- Ti2CN in No. 12, (010) surface, 6.0 Å thick film: r²SCAN electron work function 3.63 eV
- LiVO2 in R-3m, (11-20) surface, 4.1 Å film: r²SCAN electron work function 3.02 eV
- Hf6Ta2TeSSe14, sheet: PBE electron work function 4.95 eV
- hexagonal TaSi2, (0001) surface, 8.8 Å thick film: PBE electron work function 4.20 eV; vs measured: TaSi2 (P6222): work function 4.71 eV (298 K)
- CdSnSb2 in No. 160, (11-20) surface, 6.9 Å thick film: PBE electron work function 4.74 eV
- Zr3Ga2 in No. 127, (100) surface, 3.6 Å thick film: PBE electron work function 3.40 eV
- D022-TiGa3 in No. 139, (100) surface, 5.6 Å thick film: r²SCAN electron work function 4.39 eV
- MgBi in No. 187, (11-20) surface, 7.3 Å thick film: PBEsol electron work function 3.98 eV
- TaMnIrAl in No. 216, (110) surface, 8.5 Å thick film: PBE (remark: doubtful) electron work function 4.61 eV
- Ru3Co in No. 44, (100) surface, 5.3 Å thick film: PBE electron work function 4.21 eV
- HfMoSi in Pnma, (010) surface, 5.2 Å film: PBE electron work function 3.63 eV
- NiBiP in No. 29, (100) surface, 9.0 Å thick film: r²SCAN electron work function 4.20 eV
- AgCu2Al3 in No. 5, (100) surface, 9.1 Å thick film: PBEsol electron work function 4.48 eV
- BaRh2AsP in No. 107, (100) surface, 5.9 Å thick film: PW91 electron work function 3.54 eV
- rock-salt InN in Fm-3m, (001) surface, 7.1 Å film: RPBE electron work function 4.08 eV
- K4ZnCSe in R3m, (11-20) surface, 13.8 Å film: PBEsol (remark: doubtful) electron work function 1.57 eV
- CdCl2, neutral Cd vacancy defect (Vac_Cd) in a sheet, with +0.8% equibiaxial in-plane strain applied to a 36-atom cell: PBEsol electron work function 7.94 eV
- CoB4 in No. 58, (010) surface, 8.0 Å thick film: PBE electron work function 5.47 eV
- ZrN, thin (10-10)-oriented layer, ~11 Å thick: r²SCAN electron work function 3.99 eV
- VMoCo2Si2 in No. 31, (100) surface, 5.3 Å thick film: PBEsol electron work function 4.82 eV
- Ag, thin (0001)-oriented layer, about 7 Å thick, with gold in place of the outermost silver: PBEsol electron work function 5.03 eV
- Ni2GeSi in P21, (100) surface, 4.7 Å film: PBE electron work function 4.55 eV
- γ′-Cu3Al, (100) surface, 8.3 Å thick film: r²SCAN electron work function 4.87 eV
- NbSSe in No. 160, isolated sheet, number of layers: 2: vdW-DF (remark: doubtful) electron work function 5.84 eV